Computed values

compound	case	functional	remark	molecular E_ads, negative for exothermic adsorption [eV]
OH-functionalized 4H-SiC(0001) with one group on each top-layer Si atom	Mo(CO)6 adsorbed, 0.98 nm² supercell	r²SCAN+rVV10	not checked against measurements; on the hexagonally stacked one of this polytype's two terraces	-0.42